Simulation summary

| crystal | functional | remark | result |
|---|---|---|---|
| surface reaction SiH₃F_ads → SiH₂F_ads + H_ads on tetragonal MoSi₂(110) terminated by both Mo and Si atoms | harmonic transition-state theory on rev-vdW-DF2 | this method missed its lab check on barriers; it probably has a faster way to split | log10 of the forward rate coefficient in s⁻¹ at 200 °C 12.8; log10 of the forward rate coefficient in s⁻¹ at 300 °C 12.8; log10 of the forward rate coefficient in s⁻¹ at 400 °C 12.8; base-10 logarithm of the per-site reverse rate constant in s⁻¹ at 300 °C and unit coverages 12.2; log10 γ at 300 °C, γ = reaction probability per gas-surface collision 0.0 |
| decomposition of surface-bound SiH₂I to surface-bound SiHI and hydrogen adatom on Mo(110) | harmonic transition-state theory on r2SCAN+rVV10//rev-vdW-DF2 | the same calculation in rev-vdW-DF2 missed its lab check on barriers | log10 of the forward rate coefficient in s⁻¹ at 200 °C 12.7; log10 of the forward rate coefficient in s⁻¹ at 300 °C 12.9; log10 of the forward rate coefficient in s⁻¹ at 400 °C 13.0; base-10 logarithm of the per-site reverse rate constant in s⁻¹ at 300 °C and unit coverages 7.8 |
| the reaction SiCl(CH3)2* → SiClCH3* + CH3* on Ru(0001) | harmonic transition-state theory on RPBE//rev-vdW-DF2 | - | log10 of the forward rate coefficient in s⁻¹ at 200 °C 7.4; log10 of the forward rate coefficient in s⁻¹ at 300 °C 8.3; log10 of the forward rate coefficient in s⁻¹ at 400 °C 8.8; base-10 logarithm of the per-site reverse rate constant in s⁻¹ at 300 °C and unit coverages 5.9 |
| the reaction CH3CN* → CH2CN* + H* on Cu(111) | harmonic transition-state theory on optB88-vdW//rev-vdW-DF2 | the same calculation in rev-vdW-DF2 missed its lab check on barriers | log10 of the forward rate coefficient in s⁻¹ at 200 °C 0.2; log10 of the forward rate coefficient in s⁻¹ at 300 °C 2.3; log10 of the forward rate coefficient in s⁻¹ at 400 °C 3.8; base-10 logarithm of the per-site reverse rate constant in s⁻¹ at 300 °C and unit coverages 7.6; log10 γ at 300 °C, γ = reaction probability per gas-surface collision -8.7 |